DFT-LDA predicts that SnGe2S3Se3 in P31m has a formation energy referenced to the P3m1 phases of GeSSe and SnSSe of 12.31 meV atom⁻¹.